rhombohedral BaPd₂Au in No. 166, (112̄0) slab, 4.6 Å slab by DFT (r2SCAN) → workfunction 3.8 eV
trigonal Hf₂Sn₃S₄Se₆ in No. 156, neutral native tin interstitial, periodic cell with 45 atoms by DFT (LDA) → calculated widest band gap in the vicinity of the Fermi level 0.233 eV, calculated electronic gap between occupied and empty levels 0.000 eV
monoclinic TiSiNbGe₃ in No. 5, neutral silicon on the niobium site, 36-atom host supercell, chemical potentials taken from the elemental phases by PET-MAD-S 1.6 (machine-learned potential) → formation energy E_f 4.0 eV
tetragonal MnCo₅Ga₄ in No. 123, (110) slab, 8.0 Å slab by hybrid DFT (HSE06) → calculated band-gap energy 0.0 eV
Fe3Pt2 in I4/mmm by DFT (r2SCAN) → DOS within ~0.2 eV of EF 0.663 states/eV per atom, spin polarization near EF -63.87 %, largest on-site spin moment 3.289 Bohr magnetons
trigonal SrMn₂Sb₂ in No. 164, germanium substitutional on antimony, 1 of 12 replaced by TM (remark: doubtful: it includes the strain energy of another functional's geometry) → ΔE_sub 0.5 eV
ScHfRuCo in P4mm by DFT (r2SCAN) → atomic volume 16 Å³/atom
trigonal Mg₂SiO₄ in No. 164, beryllium substitutional on silicon, 1 of 6 replaced by hybrid DFT (HSE06) (remark: doubtful: the run may have ended in a false, metastable or unconverged electronic or spin state) → calculated widest band gap in the vicinity of the Fermi level 4.604 eV, calculated electronic gap between occupied and empty levels 0.000 eV, largest on-site spin moment 0.536 Bohr magnetons; vs observed: undoped Mg2SiO4 (forsterite, Pnma): band gap = 8.8 eV (298 K, approximate value)
monoclinic Sr₂ZnPBi in No. 11, (010) slab, 4.5 Å slab by hybrid DFT (HSE06) → specific surface energy 0.7 J/m²
monoclinic C₃Se₂Cl₄ in No. 11, neutral chlorine on the selenium site, 36-atom host supercell, chemical potentials taken from the elemental phases by r²SCAN+D3(BJ)-ATM → formation energy E_f 0.8 eV
orthorhombic MgPdGa in No. 62, (100) slab, 11.6 Å slab by DFT (PBEsol) → workfunction 3.8 eV
Au2AgZn in P4/mmm by DFT (r2SCAN) → ΔEf -0.2 eV per atom
triclinic Y₆RuI₁₀ in No. 2, neutral yttrium monovacancy (site 2 of 3), periodic cell with 34 atoms by hybrid DFT (HSE06) → largest atomic shift in the host crystal 0.277 angstrom
orthorhombic YPd₆Zn₅ in No. 65, (010) slab, 12.3 Å slab by DFT (r2SCAN) → DOS within ~0.2 eV of EF 0.407 states/eV per atom
SrZn2In in R3m, (11-20) surface, 6.6 Å film by hybrid DFT (HSE06) → workfunction 3.4 eV
hexagonal Zr₃PdAu₂Zn₃ in No. 189, (101̄0) slab, 19.3 Å slab by HISS → workfunction 4.2 eV
ordered inverse spinel Mg₂TiO₄, bismuth substitutional on magnesium (6-fold site), 1 of 8 replaced by RS-DDH → calculated electronic gap between occupied and empty levels 2.401 eV, net spin magnetic moment per cell 1 Bohr magnetons, largest on-site spin moment 0.822 Bohr magnetons
orthorhombic SrZnGa₂Sn in No. 44, (100) slab, 6.7 Å slab by DFT (r2SCAN) → workfunction 4.0 eV
RhCu3Al6 in P3m1, In substituting for Al (site 1 of 6), 1 in 18 by r²SCAN+SOC → ΔE_sub 0.6 eV
tetragonal PtPd₄ in No. 87, (110) slab, 4.3 Å slab by DFT (r2SCAN) → workfunction 4.8 eV
tetragonal Cd₃Zn₂SeTe₄ in No. 119, (100) slab, 4.4 Å slab by DFT (r2SCAN) → specific surface energy 0.2 J/m²
hexagonal MoAs in No. 187, (112̄0) slab, 8.3 Å slab by DFT (PBEsol) → workfunction 4.6 eV
triclinic NiCu₇Zn₄ in No. 2 by r²SCAN+rVV10 → DOS within ~0.4 eV of EF 0.319 states/eV per atom
orthorhombic CaLa₂Ni₂ in No. 65 by PET-OMat-S (machine-learned potential) → ΔEf -0.3 eV per atom
orthorhombic VGaO₃ in No. 63, (010) slab, 6.0 Å slab by hybrid DFT (HSE06) (remark: not the ground state) → total magnetic moment per atom 0.4 μB per atom
tetragonal MoAlSb in No. 107, (100) slab, 6.9 Å slab by DFT (PBEsol) → DOS within ~0.2 eV of EF 1.028 states/eV per atom
Ir2CoNiAl4 in P4/mmm, Fe substituting for Ni, 1 in 4 by PBEsol+DMFT → maximum dynamically screened moment of a d shell in the paramagnetic state 0.466 Bohr magnetons, largest instantaneous d-shell magnetic moment 1.632 Bohr magnetons
hexagonal Y₂TeSe in No. 194, phosphorus substitutional on selenium, 1 of 8 replaced by PET-MAD-S 1.6 (machine-learned potential) → ΔE_sub -0.3 eV
tetragonal MgAg₂GeO₄ in No. 82, (100) slab, 5.0 Å slab by DFT (LDA) (remark: doubtful: it includes the strain energy of another functional's geometry) → specific surface energy 0.9 J/m²
trigonal WTiC₂ in No. 157, niobium substitutional on titanium (3-fold site), 1 of 9 replaced by DFT (r2SCAN) → a-axis lattice constant 5.198 angstrom, cell parameter along the c axis 5.781 angstrom, average distance from the dopant site to its 3 nearest neighbors 2.134 angstrom, volumetric strain based on volume per atom 0.183 %
monoclinic KAuS₃ in No. 15, (001) slab, 10.3 Å slab by DFT (r2SCAN) → specific surface energy 0.1 J/m²
rhombohedral BaSrRhGe in No. 160, (112̄0) slab, 8.6 Å slab by PET-MAD-S 1.6 (machine-learned potential) → specific surface energy 0.6 J/m²